## PrEu2 (I4/mmm), (001) surface
r2SCAN meta-GGA results
remark: on (001), next to Eu and Pr
r2SCAN dissociative adsorption energy of H₂ (adjacent fragments): -1.86 eV

## hexagonal Hf₅Sc (P6̄2m, hexagonal), (101̄0) facet
r2SCAN meta-GGA results
remark: on the ScHf side of (10−10), next to Hf and Sc
r2SCAN dissociative adsorption energy of H₂ (adjacent fragments): -1.54 eV

## monoclinic Fe₃CrAs₄ (Pm, monoclinic), (1 0 1) facet
r2SCAN meta-GGA results
remark: on the second side of (101), next to Fe
r2SCAN dissociative adsorption energy of H₂ (adjacent fragments): 0.12 eV

## cubic Zn₃Nb₃N (Fd3̄m, cubic), (1 1 1) facet
r2SCAN meta-GGA results
remark: on the Zn side of (111), next to Nb and Zn
r2SCAN dissociative adsorption energy of H₂ (adjacent fragments): -2.03 eV